DFT results

| compound | space group | case | method | remark | result |
|---|---|---|---|---|---|
| CCHCH(O)CC adsorbed on Ru(10-15) | - | - | rev-vdW-DF2 | this method missed its lab check | formation energy (against CH4(g), H2O(g) and H2(g)) 4.97 eV |
| heavily O-doped GaN (P6₃mc) at a doping level of 9.2×10²⁰ cm⁻³ (2.08% of N replaced) | - | periodic charge-neutral doping, pristine r2SCAN lattice constants, SOC not included | r2SCAN | the same calculation in HSE06 missed its lab check | Fermi level above the valence band edge 3.373 eV; rise of the absorption edge 1.204 eV; optical effective mass of the electrons 0.427 m_e; unscreened plasma energy 1.72 eV |
| a-InGaZnO4 model prepared by cooling at 3 K/ps | - | In atom (bonded to 6 O; 3.88 Å from the defect) at an O vacancy (charge 0; the missing O was bonded to 2 In and 1 Ga; nearest metals Ga at 1.6 Å, In at 1.8 Å, In at 2.4 Å, Ga at 3.3 Å and Zn at 3.4 Å) | r2SCAN | not checked against measurements; a learned potential made the glass; with the core hole its sign may differ | initial-state In 1s binding-energy shift (relative to its element's mean in the defect-free film) -0.06 eV; initial-state In 1s binding-energy shift (relative to the same atom without the defect) -0.07 eV |
| O vacancy in a stack of monoclinic HfO2(010) sandwiched between Pt(111) electrodes | - | in the m-HfO2 dielectric, 4.1 Å from the terminating plane of the electrode at interface 1, first shell of 3 Hf, density per area 9.4×10¹³ cm⁻² | HSE06 | one site in one model; the defect moves or rebonds away from this site; includes another atom's leaving its site; run without spin | number of Bader electrons that the electrode gains from the defect 0.90; shortest distance across the vacancy, Hf-Hf 3.31 Å |
| penetration of atomic hydrogen into the silicon-terminated (111) surface of C54-phase TiSi2 | - | axes a < b < c, 1.5 H atoms/nm², from its most stable site up to 2.15 Å deep to that 2.15 to 4.3 Å deep | RPBE on rescaled rev-vdW-DF2 geometries | not checked against measurements; the clean surface is partly reconstructed | overall barrier (without zero-point energy) 0.48 eV |
| bare amorphous Al2O3 | - | surface Al atom (bonded to 3 O, and to Cl of the adsorbate; 0.2 Å below the adsorbate-free surface's top heavy atom) beside intact adsorbed AlMe2Cl, coverage 0.90 per nm² | HSE06 ΔSCF on r²SCAN+rVV10 geometries | its lab check passed, but had no case like this; one small patch, and a learned potential made the glass; at best metastable, as a reacted form is lower | core-level Al 2p3/2 binding-energy shift (relative to the substrate's own line) 0.03 eV |
| Br in place of one Sc atom 4.8 Å below the Sc-terminated ScSi(010) surface | - | axes c < a < b, Br relaxes off the site | BEEF-vdW on rescaled rev-vdW-DF2 geometries | the same calculation in rev-vdW-DF2 missed its lab check on pure metals; run without spin, though it may be magnetic; metastable, as a structure with a displaced host atom lies lower | substitution energy (Br taken from gaseous HBr minus ½ H2, Sc returned to solid Sc) 3.85 eV |
| gas-phase reaction between SiCl4 and SiH2 yielding the insertion product SiH2ClSiCl3 | - | - | r²SCAN-D4//ωB97X-D3(BJ) | - | reaction enthalpy at 298 K -247.3 kJ/mol |
| 1,3-cyclohexadiene/W(110) adsorption system | - | chd: 1,3-cyclohexadiene | r²SCAN+rVV10//rev-vdW-DF2 | the same calculation in rev-vdW-DF2 missed its lab check on binding energies | harmonic free energy of adsorption at 10 Pa (200 °C) -1.89 eV; harmonic free energy of adsorption at 10 Pa (300 °C) -1.60 eV; harmonic free energy of adsorption at 10 Pa (400 °C) -1.31 eV |
| dissociation of adsorbed Rh(CH3C(O)CHC(CH2)O)(acac) into Rh(acac)* and CH3C(O)CHC(CH2)O* on Rh(211) | - | acac: acetylacetonate | rev-vdW-DF2 | this method missed its lab check | activation barrier from the adsorbed reactant 0.90 eV |
| Ag (single atom) / free-standing pristine 1L 1H-MoS2 | - | - | HSE06+rVV10 on r²SCAN+rVV10 geometries | the same calculation in r2SCAN+rVV10 missed its lab check | binding energy (at its deepest site, against the free atom, positive if bound) 0.72 eV; energy relative to the free atom (at the transition state for passing through) 5.31 eV |
| OH-terminated amorphous SiO2 (4.1 OH nm⁻²) | - | HfCl4 adsorbed on a full inhibitor layer of (dimethylamino)trimethylsilane (bound by SiMe3(NMe2) + H* → SiC3H9* + C2H7N; 2.8 per nm²), less one molecule per cell,, 1.45 nm² slab cell, gas phase at 10 Pa | transition-state theory on r²SCAN+rVV10 | not checked against measurements; one patch of a glass that a learned potential made; the slab has a lower form; with estimated vibrations | log10 of the equilibrium fractional coverage by the intact molecule, ignoring reactions (250 °C) -4.4 |
| KRh2As2 | I4/mmm | after r2SCAN structural relaxation | HSE06 | - | ballistic conductance per area (across the (001) plane) 0.108 ×10¹⁵ S/m²; ballistic conductance per area (across the (100) plane) 0.353 ×10¹⁵ S/m²; ballistic conductance per area (across the (110) plane) 0.332 ×10¹⁵ S/m²; ballistic conductance per area (across the (101) plane) 0.340 ×10¹⁵ S/m²; ballistic conductance per area (across the (111) plane) 0.327 ×10¹⁵ S/m² |
| AuAl2 | Fm-3m | C migration by the interstitial mechanism, under 1 bar each of CH4 and H2, as if the solution stayed dilute and no compound formed | r²SCAN + harmonic transition-state theory | not checked against measurements | log10 of the permeability in atoms/(m s) (100 °C) -39.5; log10 of the permeability in atoms/(m s) (400 °C) -9.1; log10 of the permeability in atoms/(m s) (800 °C) 5.2 |
| wurtzite aluminium nitride | - | Fe substitutional on Al, 1×10^20 uncharged defects per cm³, each with 5 unpaired electrons | HSE06 (partly with r²SCAN force constants) + T-matrix and Boltzmann transport | the same calculation in r2SCAN missed its lab check; leaves out scattering by the defect's spin or reorientation | lattice thermal conductivity at 300 K (perpendicular to c) 202 W/(m K); lattice thermal conductivity at 300 K (along c) 195 W/(m K) |
| aqueous cleavage of the Si-O bond of Si(OSi(OH)3)2(OH)-OSi(OH)3 (a cluster model of SiO2) by water | - | in neat water with 3 additional explicit waters, associative route | LC-ωPBE-D3(BJ)/SMD//B3LYP-D4 | this method missed its lab check; the change with temperature is unreliable | log10 of the Eyring rate per bond in s⁻¹ (80 °C, in pure water) -0.9; log10 of the Eyring rate per bond in s⁻¹ (160 °C, in pure water) -0.4 |
| calcium difluoride | Fm-3m | Y substitutional on Ca, charge +1, atom: Ca with 8 F at 2.33 to 2.42 Å, 3.9 Å from the defect | HSE06 ΔSCF on r²SCAN geometries | such values missed their lab check, which had only other elements | core-level Ca 2p binding-energy shift (relative to the perfect crystal) 0.53 eV |
| Mg in place of one Al atom in the top plane of the Al/Rh-terminated RhAl(110) surface | - | - | rev-vdW-DF2 | this method missed its lab check on pure metals | substitution energy (Mg taken from solid Mg, Al returned to solid Al) 0.48 eV; segregation energy (from the like site 4.3 Å deep, negative if this site is favored) -0.29 eV |
| gaseous Sn(NEtMe)4⁻ | - | doublet, anion of: tetrakis(ethylmethylamido)tin | ωB97X-D3(BJ) | - | shortest Sn-N distance (center to ligand) 2.069 Å; longest Sn-N distance (center to ligand) 2.179 Å; smallest N-Sn-N angle 90 degrees; largest N-Sn-N angle 170 degrees |
| TiN (100), bare | - | reaction TiCl4 → TiCl3* + Cl*, 1.16 nm² slab cell, gas phase at 10 Pa | transition-state theory on r²SCAN+rVV10 | this method missed its lab check on sticking probabilities; a structure isn't fully relaxed; the path was followed in a higher electronic state; the product can fall back, so it assumes a further step that takes 1 s | log10 of the net rate per site in s⁻¹, ignoring competing reactions (150 °C) -10.8; log10 of the net rate per site in s⁻¹, ignoring competing reactions (250 °C) -8.5; log10 of the net rate per site in s⁻¹, ignoring competing reactions (350 °C) -6.9; log10 of the net rate per site in s⁻¹, ignoring competing reactions (450 °C) -5.8 |
| rock-salt TiN(111)–fcc Ir(111) boundary where TiN ends in a plane of Ti atoms | - | stacking from bottom to top, 13:16 coincidence cell, strain ≤ 0.4%, close-packed rows rotated by 14° from one crystal to the next | r2SCAN | an idealized interface | net Bader charge per area of the lower TiN 8.3 e/nm²; net Bader charge per area of the upper Ir -8.3 e/nm² |
| gas-phase dissociative ionization e⁻ + GaEt2Cl → GaEtCl⁺ + C2H5 + 2 e⁻ | - | - | ωB97M-V//ωB97X-D3(BJ) | not checked against measurements | thermochemical threshold energy at 0 K 9.79 eV |
| LiIrB | Fddd | r2SCAN-optimized geometry with lattice parameters a < b < c | r2SCAN | - | ballistic conductance per area (across the (001) plane) 0.0927 ×10¹⁵ S/m²; ballistic conductance per area (across the (100) plane) 0.124 ×10¹⁵ S/m²; ballistic conductance per area (across the (010) plane) 0.156 ×10¹⁵ S/m²; ballistic conductance per area (across the (110) plane) 0.142 ×10¹⁵ S/m²; ballistic conductance per area (across the (101) plane) 0.129 ×10¹⁵ S/m²; ballistic conductance per area (across the (011) plane) 0.141 ×10¹⁵ S/m² |
| the aqueous equilibrium [MoOF(OH)2(H2O)2] ⇌ [MoOF(OH)3]⁻ + H2O + H⁺ | - | - | r²SCAN-D4/SMD//B3LYP-D4 with no outer waters and a literature proton hydration energy | the same calculation in ωB97M-V/SMD missed its lab check; the method's mean absolute error on like measurements is 4.0 log units | pKa at 25 °C 0.7 |